Simulation summary

With r²SCAN, we obtain for Ag3 Pt1 (C2/m) an interband ε2 (0.5 eV) of 53, an interband ε2 (0.75 eV) of 26, an interband ε2 (1 eV) of 15, an interband ε2 (1.25 eV) of 15, an interband ε2 (1.5 eV) of 17 and an interband ε2 (2 eV) of 13.